DFT results

According to DFT (PBEsol), antifluorite Li2Se [Fm-3m] has an incompressibility of 35 GPa.
As measured, Cu3Pt (Pm-3m) has a band gap of 0 eV (ordered L1_2, metallic, no gap). At the vdW-DF-cx level, L12 Cu3Pt shows a calculated band gap of 0.00 eV.
At the r²SCAN+D3(BJ) level, GeSSe [P3m1] shows a volume of 21.2 Å^3/atom.
At the optB88-vdW level, Ti3CN2 [I4/mmm] shows a density of electronic states g(E) within roughly 0.2 eV on either side of the Fermi level of 0.352 states/eV per atom.